RPBE//rev-vdW-DF2 predicts that the reaction 4 RhSi(s) + Rh(CH2CHCH2)(CO)2(g) → Rh5Si3(s) + SiO2(s) + 15/4 C(s) + 5/4 CH4(g) (remark: this method missed its lab check, putting depositions too far uphill) has a reaction energy (electronic) of -5.54 eV, a Gibbs reaction energy at 200 °C, all gases at 1 bar each of -5.08 eV, a Gibbs reaction energy at 300 °C, all gases at 1 bar each of -5.00 eV and a Gibbs reaction energy at 400 °C, all gases at 1 bar each of -4.91 eV.

HSE06-D3(BJ)//r²SCAN+rVV10 predicts that the reaction AsH3(g) → AsH2* + H* (dissociative adsorption) at two neighbouring rebonded atoms at a step's foot (bare Si and bare Si) on otherwise H-passivated Si(001)-2×1 surface with rebonded SB steps (cell cross-section 4.73 nm² parallel to the surface) (remark: not checked against measurements) has an E_ads of the unreacted molecule (negative = bound) of -0.88 eV and an overall reaction energy, from the separated reactants to the product of -2.85 eV.

r2SCAN meta-GGA predicts that antisite N on the Ga sublattice in gallium nitride (GaN) (charge +1, C3v symmetry, local vibrational mode: the 5th highest of 5, 2-fold degenerate, in a phonon gap) (remark: its lab check passed, but had no case like this) has a harmonic vibrational frequency of 354 cm^-1 and a harmonic wavenumber after ¹⁴N → ¹⁵N isotopic substitution at the defect N atom of 352 cm^-1.

r²SCAN+rVV10 predicts that wurtzite-type AlN with scandium on 16.7% of the cation sites, segregated to every second (0001) plane (stress-free conditions, Al₄₀Sc₈N₄₈ computational cell, concerted polarization reversal of the whole cell via the layered hexagonal geometry) (remark: not checked against measurements) has a ΔE_sw (switching barrier) of 158.1 meV per formula unit and an end-point energy difference of the switching path (final minus initial) at fixed dopant arrangement of 0.0 meV per formula unit.

LAK on r²SCAN geometries predicts that an In atom (bonded to 6 O; 2.18 Å from the defect) at an O vacancy (charge +2; the missing O was bonded to 3 In; nearest metals In at 2.2 Å, In at 2.3 Å, In at 2.3 Å, In at 3.6 Å and In at 3.6 Å) in amorphous In-Ga-O with In:Ga = 3:1 (remark: such values missed their lab check, which had only other elements; a learned potential made the glass) has an indium-115 quadrupolar coupling C_Q of 105 MHz.

LAK on r²SCAN geometries gives a Zn atom (bonded to 4 O; 3.27 Å from the defect) at an O vacancy holding one H (charge +1; as H on metal; the missing O was bonded to 1 Ga and 2 Zn; nearest metals Zn at 1.9 Å, Ga at 1.9 Å, Zn at 2.3 Å, Zn at 3.5 Å and In at 3.6 Å) in a-InGaZnO (In:Ga:Zn = 1:1:4) (remark: such values missed their lab check; a learned potential made the glass; the sign means little, as η is near 1) a nuclear quadrupole coupling constant C_Q of ⁶⁷Zn of 12.0 MHz.

r2SCAN meta-GGA predicts that Ni at an interstitial site in magnesium oxide (MgO) has a nearest-neighbour Ni–O distance, charge state +3 of 1.79 angstrom, a nearest-neighbour Ni–O distance, charge state +2 of 1.76 angstrom, a nearest-neighbour Ni–O distance, charge state +1 of 1.79 angstrom and a nearest-neighbour Ni–O distance, charge state 0 of 1.81 angstrom.

r2SCAN meta-GGA gives the Hf vacancy on Si-terminated C49 HfSi2(021) (ideal bulk-truncated surface) (remark: not checked against measurements; its lowest form is Si vacancy plus Hf vacancy plus Si adatom; a lower path may exist; a lower form of the defect may exist; another, rearranged cut of this plane is lower; this ideal face wouldn't be stable in equilibrium) a Vineyard attempt frequency along [100] of 290 THz and a magnitude of the imaginary frequency at the saddle point, along [100] of 1.7 THz.